Calculated properties

Fe₂Pt₄Pd₃ (C2/m, monoclinic) by SevenNet-0 (machine-learned potential) → mean atomic volume 15 Å3/atom